Computed values

- Nb4Al2CN (P-3m1): PBEsol crystal density 6.663 g/cm3, mean NN distance 2.333 Å, lattice parameter along the a axis 3.053 Å, c 13.95 Å, mean distance between the niobium site and the 3 closest atoms 2.165 Å
- MgRu2 (Fd-3m): PBEsol crystal density 8.040 g/cm3, mean NN distance 2.694 Å, lattice parameter along the a axis 7.206 Å, mean distance between the ruthenium site and the 6 closest atoms 2.548 Å